Calculated properties

DFT (PBEsol) predicts that Ag5NiSn2 (#6) ((100) in-plane biaxial strain of +3.6%, no out-of-plane cell relaxation) has a mean distance to the nearest neighbour of 2.815 Å, a shortest distance from Ni to its first shell of neighbours of 2.672 Å and a longest distance from Ni to its first shell of neighbours of 3.374 Å.
DFT (PBE) predicts that L12 Pt3In has a density of states at the Fermi level of 0.862 states/eV per atom and a mean Fermi velocity of 3.723 10⁵ m/s.
DFT (PBE) predicts that Fe2Ni (#164) ((0001) biaxial strain, ε = +2%) has a density of states within about 0.2 eV of the Fermi level of 1.061 states/eV per atom, a mean Fermi velocity of 2.753 10⁵ m/s, a spin polarisation near the Fermi level of -69.84 %, a largest spin moment on one atom of 2.612 μB and a mean in-plane stress, positive in tension of 5.539 GPa.
HSEsol predicts that ReAg2Cl6 (#148) (remark: not the ground state) has a net moment of 0.33 μB/atom.
r2SCAN+D3(BJ) gives ZrCl3 (#193) ((0001) biaxial strain, ε = +0.8%) a theoretical band gap of 0.00 eV.
HSE06@PBE predicts that RbAgIn2Br8 (#2) (P = 2 GPa) has a theoretical band gap of 2.05 eV.
HSE06@PBE gives tetragonal BiOBr (P4/nmm) (+1.6% biaxial strain in the (001) plane) a theoretical smallest direct gap of 3.069 eV. In experiments on unstrained BiOBr (P4/nmm), the smallest direct gap is 3.0 eV (293 K, optical absorption).
DFT-LDA gives GeSiC2 (#187) a volume of 14.4 Å³/atom.